Simulation summary

We ran a tunnelling model on HSE06+SOC on B substituting for Si in the amorphous Ti₀.₅₀(Si,Ge)0.50 contact film on Si₀.₅Ge₀.₅ (site 4 with 3 Ti, 1 Ge and 2 Si neighbors, wide sample 9) and found that its log10 of the specific contact resistance in Ω cm² is -9.02.
When a Σ11(332) grain boundary in Cu with C in hole 1, in a 2-fold cell is calculated with DFT (r2SCAN), the segregation energy per defect is -1.03 eV and the excess volume per unit grain boundary area is 0.267 Å.
When the Si hop via Si0–Si2+–O at the (001) Si/SiO₂ interface (model A, entry 19, d_Si–Si = 2.35 Å, θ_Si–O–Si = 139°) is calculated with PET-MAD (a learned potential), the formation energy with the atom's chemical potential taken in crystalline Si is 3.77 eV and the net energy change on hopping is -0.582 eV.
We ran PET-OMATPES (a learned potential) on a Σ5(210) grain boundary in Co with H in hole 2 and P for its tight atom and found that its segregation energy per defect is -1.04 eV, its EGB is -0.926 J/m² and its excess volume per unit grain boundary area is 0.827 Å.
When In for Ge in the film (site 7, with 7 Ti and 1 Ge as neighbours) at a contact of amorphous Ti0.50Ge0.50 on Ge, sample 1 is calculated with r²SCAN (VASP, relaxed), the segregation energy E_seg from the bulk is 0.154 eV, the electron SBH shift is 0.0173 eV and the V_doped − V_undoped is 9.72 Å³.
We ran PET-MAD (a learned potential) on a Σ5 twist (100) grain boundary in Cu with S in hole 2 and found that its segregation energy per defect is -0.235 eV, its EGB is 0.703 J/m² and its excess volume per unit grain boundary area is 0.591 Å.
We ran a tunnelling model on r²SCAN (VASP, relaxed) on an amorphous Ti₀.₅₀(Si,Ge)0.50 contact on Si₀.₅Ge₀.₅ (sample 10) with the Ge atom at site 4 of layer 2 (coordinated to 2 Ti, 2 Ge and 1 Si) replaced by As and found that its log10 of the specific contact resistance in Ω cm² is -9.30.
When the O/Ni(111) adsorption system is calculated with r²SCAN (our DFT code), the adsorption energy of atomic oxygen at 1/4 monolayer coverage is -2.41 eV, the O adsorption energy (θ = 1/4 → 1/2 ML) is -1.70 eV, the differential O adsorption energy from 1/2 to 1 ML is 0.0172 eV and the ν⊥(O) at 1/4 ML is 514 1/cm.
When Sb for Si in plane 4 (site 1, with 1 Ge and 3 Si as neighbours) at a contact of amorphous Ti0.50(Si,Ge)0.50 on Si0.5Ge0.5, sample 2 is calculated with a tunnelling model on r²SCAN (VASP, relaxed, spin orbit: False), the log10 of the specific contact resistance in Ω cm² is -9.48.
We ran the mean of r²SCAN and BEEF-vdW on oxygen adsorbed on -2.5%-strained Al(111) with a subsurface Zn layer and found that its adsorption energy of atomic oxygen at 1/4 monolayer coverage is -4.48 eV, its O adsorption energy (θ = 1/4 → 1/2 ML) is -4.70 eV, its differential O adsorption energy from 1/2 to 1 ML is -4.87 eV, its ΔΦ at 1/4 ML is 0.03 eV and its energy change on swapping the surface and subsurface layers under oxygen is 1.1 eV per atom.
We ran HSE06 (VASP, free layers: 2, layers: 4) on chemisorbed oxygen on Pd(111) with +4% lattice strain and found that its adsorption energy of atomic oxygen at 1/4 monolayer coverage is -1.41 eV, its O adsorption energy (θ = 1/4 → 1/2 ML) is -0.797 eV and its ΔΦ at 1/4 ML is 0.72 eV.
When the oxygen atom moving along Si(III)-Si(III)-O at the interface between (001)-oriented silicon and SiO₂ (model B, entry no. 36, Si-Si bond length of 2.26 Å and Si-O-Si bond angle of 145 degrees) is calculated with PET-MAD (a learned potential), the net energy change on hopping is 6.24 eV and the diffusion barrier is 6.54 eV.